First-principles data

Crystal  Space group  System  Functional  Result
Al2PdPt8  P-1  point defect V_Al^×, 33-atom cell, from the pure elements  PET-OMat-S (machine-learned potential)  formation energy 3.29 eV
Pt6Sr2BSb  R-3m  point defect P_B, 1 in 4  DFT-PBEsol  density of states within about 0.4 eV of the Fermi level 0.400 states/eV per atom